We ran HSE06 on Fe5NiIr5Ga (P1) (remark: not the ground state; doubtful: it includes the strain energy of another functional's geometry) and found that its enthalpy of mixing ΔH_mix from the C2/m end members Fe5Ni6Ga and Fe5Ir6Ga is -15.00 meV/atom.